1. amorphous Fe68B26Ta6: r2SCAN (remark: a learned potential made the glass) harmonic lattice specific heat C_V at 100 K 0.198 J/(g K), harmonic lattice specific heat C_V at 150 K 0.288 J/(g K), harmonic lattice specific heat C_V at 200 K 0.344 J/(g K), harmonic lattice specific heat C_V at 250 K 0.381 J/(g K), harmonic lattice specific heat C_V at room temperature 0.406 J/(g K), harmonic lattice specific heat C_V at 400 K 0.435 J/(g K)